When ZnS (P63mc) is measured, the band gap is 3.91 eV (2H, 2 K, gap at Gamma). At the r2SCAN-L level, wurtzite zinc sulphide in P6<sub>3</sub>mc, No. 186 shows a calculated energy gap of 2.46 eV.
As measured, Bi4Ge3O12 (I-43d) has a band gap of 4.1 eV (eulytite, 298 K, approximate value). At the G0W0 from r2SCAN level, BGO (BGO) (r2SCAN-optimized structure) shows a calculated energy gap of 5.63 eV.
At the r2SCANh level, Ba<sub>2</sub>GdInTe<sub>5</sub> in Cmc2<sub>1</sub>, No. 36 (r2SCAN+rVV10 optimized structure) shows a calculated energy gap of 1.52 eV.
Experimentally, LiInTe2 (I-42d) has a band gap of 1.46 eV (chalcopyrite). According to HSE06, corrected for spin-orbit coupling, chalcopyrite LiInTe2 in I-42d has a calculated energy gap of 2.00 eV.